DFT results

- Y₂CoSnO₆ (space group Pmc2₁): r²SCAN+U+rVV10 net magnetization 0.00 μB per atom
- In₂IrO₅ (space group P2/m): r2SCAN meta-GGA volume per atom 13.2 A^3/atom
- Sr3Sc2P4 (space group C2/c): r2SCAN meta-GGA calculated density 3.17 g cm⁻³, cohesion energy 4.41 eV per atom
- LiV₂MoRh₄Sb₄ (space group P4̄2m): r2SCAN meta-GGA theoretical band-gap energy 0.00 eV